Calculated properties

Crystal & Space group & System & Theory & Remark & Result \\
\hline
α-TiNBr & Pmmn & +1.5% biaxial strain in the (001) plane & r2SCAN+rVV10 & doubtful & directionally averaged hole effective mass (harmonic mean) 0.332 mₑ \\
Li5PS4Cl2 & Amm2 & +1.5% uniaxial strain along [010], other dimensions held & DFT-r2SCAN & doubtful & directionally averaged hole effective mass (harmonic mean) 1.605 mₑ \\
yttrium chloride & P6$_3$/m, #176 & under 3 GPa & DFT-PBEsol & doubtful & directionally averaged hole effective mass (harmonic mean) 1.089 mₑ \\
lead metaantimonate & P-31m, #162 & - & DFT-PBE & - & directionally averaged hole effective mass (harmonic mean) 0.679 mₑ \\
Ba$_2$TiMnO$_6$ & Fm-3m, #225 & - & DFT-PBE & not the ground state; doubtful & directionally averaged hole effective mass (harmonic mean) 3.472 mₑ \\
PbCaSn2O6 & P4/mmm & - & DFT-PBEsol & doubtful & directionally averaged hole effective mass (harmonic mean) 1.716 mₑ \\
CaHfTa2O8 & P2 & -2.4% uniaxial strain along [001], other dimensions held & optB88-vdW & - & directionally averaged hole effective mass (harmonic mean) 2.610 mₑ; total energy per atom referenced to zero strain 6.020 meV per atom; uniaxial tensile stress (negative in compression) -6.537 GPa \\
bismuth antimonate & Cmmm, #65 & - & DFT-r2SCAN & - & directionally averaged hole effective mass (harmonic mean) 0.703 mₑ \\
SrCaTi$_2$O$_6$ & P4/mmm, #123 & - & LAK & doubtful & directionally averaged hole effective mass (harmonic mean) 1.170 mₑ \\
Sr$_2$F$_3$Cl & R3m, #160 & - & DFT-PBEsol & doubtful & directionally averaged hole effective mass (harmonic mean) 2.617 mₑ \\
YSc4GaN6 & Cm & +1% biaxial strain in the (100) plane & DFT-PBEsol & - & directionally averaged hole effective mass (harmonic mean) 0.418 mₑ; total energy per atom referenced to zero strain 2.928 meV per atom; mean biaxial stress (tension positive) 4.203 GPa \\
BiIn3O6 & R3 & -1% biaxial strain in the (0001) plane & DFT (LDA) & - & directionally averaged hole effective mass (harmonic mean) 2.173 mₑ; total energy per atom referenced to zero strain 2.538 meV per atom; mean biaxial stress (tension positive) -2.955 GPa \\
Sr$_2$TiSnO$_6$ & P4mm, #99 & - & RPBE & - & directionally averaged hole effective mass (harmonic mean) 1.099 mₑ \\
Se$_3$As$_2$S$_{11}$ & P-1, #2 & - & PBE+D3 & doubtful & directionally averaged hole effective mass (harmonic mean) 1.400 mₑ \\
Ge$_3$Si$_3$N$_8$ & Pm, #6 & (001) biaxial strain, ε = -2% & DFT-PBEsol & doubtful & directionally averaged hole effective mass (harmonic mean) 1.514 mₑ \\
ZrTiCl8 & P2 & - & r2SCAN+D3(BJ) & doubtful & directionally averaged hole effective mass (harmonic mean) 1.876 mₑ \\
In$_4$Se$_3$S & P3m1, #156 & (0001) biaxial strain, ε = -0.75% & PBE+D3(BJ) & - & directionally averaged hole effective mass (harmonic mean) 0.189 mₑ; total energy per atom referenced to zero strain 1.072 meV per atom; mean biaxial stress (tension positive) -0.613 GPa \\
Ga$_7$N$_2$P$_3$As$_2$ & Cm, #8 & - & DFT-PBEsol & - & directionally averaged hole effective mass (harmonic mean) 0.134 mₑ \\
Sc5Al3N8 & R-3m & at 4 GPa & DFT-r2SCAN & - & directionally averaged hole effective mass (harmonic mean) 0.446 mₑ \\
NaLi$_5$As$_2$ & P3m1, #156 & - & DFT (LDA) & - & directionally averaged hole effective mass (harmonic mean) 0.444 mₑ; VRH shear modulus G 28.62 GPa; Young's modulus E in the Hill approximation 68.21 GPa; c$_{11}$ 88.65 GPa; c$_{12}$ 20.23 GPa \\
GeSi4 & R3m & +1.12% shear strain between [11-20] and [1-100] & DFT-PBEsol & - & directionally averaged hole effective mass (harmonic mean) 0.195 mₑ; total energy per atom referenced to zero strain 0.512 meV per atom; shearing stress 0.712 GPa \\
HfZrS4 & Pmmn & - & DFT-PBEsol & - & directionally averaged hole effective mass (harmonic mean) 0.367 mₑ \\
Sr$_3$SeTe$_2$ & P-6m2, #187 & - & DFT-r2SCAN & - & directionally averaged hole effective mass (harmonic mean) 0.582 mₑ \\
MgZn$_4$S$_5$ & I-4m2, #119 & - & DFT-PBEsol & - & directionally averaged hole effective mass (harmonic mean) 0.401 mₑ \\